Calculated properties

Task: estimate the RPBE//rev-vdW-DF2 result for MoO₂Br₂ on (110)-oriented tetragonal MoSi₂ with a mixed Mo/Si terminating layer (remark: the same calculation in rev-vdW-DF2 missed its lab check).
Answer: binding energy to the surface (negative if bound) -2.15 eV and formation energy referenced to solid Mo and gas-phase HBr, H₂O and H₂ -3.02 eV

Q: What does r²SCAN+rVV10//rev-vdW-DF2 give for SiH3Cl adsorbed on Ni-terminated δ-Ni2Si(100) (axes b < a < c) precovered with 22.9 Ni per nm² (cell cross-section 1.05 nm^2) (remark: the same calculation in rev-vdW-DF2 missed its lab check on clean surfaces; may include the slab's own magnetism; an adsorbed state may be short-lived; it may split as it lands)?
A: The binding energy to the surface (negative if bound) is -1.92 eV and the change in adsorption energy relative to the clean surface (positive = weaker binding) is 0.20 eV.